Simulation summary

With DFT-r2SCAN, we obtain for Ag2GeSTe2 (space group Cmc21) (remark: doubtful: the gap is so narrow that the bands may be inverted) a hole effective mass (harmonic mean over directions) of 0.738 m_0. With SCAN+rVV10, we obtain for PtMnS<sub>4</sub> (space group P2/m, No. 10) a hole effective mass (harmonic mean over directions) of 1.105 m_0 and a highest spin magnetic moment among all atomic sites of 3.129 Bohr magnetons. With DFT-r2SCAN, we obtain for Zr<sub>2</sub>MnIn<sub>2</sub>Se<sub>6</sub> (space group C2/m, No. 12) (remark: doubtful: the gap is so narrow that the bands may be inverted) a hole effective mass (harmonic mean over directions) of 0.286 m_0. With DFT-r2SCAN, we obtain for Al<sub>2</sub>GaIn<sub>3</sub>P<sub>6</sub> (space group C222, No. 21) a hole effective mass (harmonic mean over directions) of 0.259 m_0 and a median optical transition energy E<sub>med</sub> of 4.731 eV. With DFT-r2SCAN, we obtain for AlLuO<sub>3</sub> (space group Pm-3m, No. 221) a hole effective mass (harmonic mean over directions) of 0.743 m_0. With rVV10, we obtain for Tl2HfSe3 (space group P21/m) a hole effective mass (harmonic mean over directions) of 0.322 m_0. With DFT-r2SCAN, we obtain for Pb8S2Te5Se (space group P2/m) (remark: doubtful) a hole effective mass (harmonic mean over directions) of 0.135 m_0. With r2SCAN+rVV10+SOC, we obtain for HgCdMg<sub>2</sub>Se<sub>4</sub> (space group Cm, No. 8) a hole effective mass (harmonic mean over directions) of 0.330 m_0. With DFT-PBEsol, we obtain for SrCl<sub>4</sub> (space group P-1, No. 2) a hole effective mass (harmonic mean over directions) of 2.524 m_0, a VRH shear modulus G of 4.39 GPa, a polycrystalline Young's modulus (Hill) of 11.45 GPa, a VRH Poisson's ratio of 0.305 and an aggregate compressional wave velocity V<sub>P</sub> of 2.430 km s⁻¹. With optB88-vdW, we obtain for Cs<sub>4</sub>Sb<sub>2</sub>O<sub>5</sub> (space group Cm, No. 8) (remark: doubtful) a hole effective mass (harmonic mean over directions) of 2.736 m_0. Calculations on TiGeN<sub>2</sub>O (space group Cc, No. 9) with DFT-PBEsol yield a hole effective mass (harmonic mean over directions) of 1.826 m_0, a VRH shear modulus G of 38.03 GPa, a polycrystalline Young's modulus (Hill) of 98.90 GPa, a VRH Poisson's ratio of 0.300 and an aggregate compressional wave velocity V<sub>P</sub> of 6.130 km s⁻¹. Calculations on Mg3Se2Te (space group Cc) with DFT-r2SCAN (remark: doubtful) yield a hole effective mass (harmonic mean over directions) of 0.939 m_0.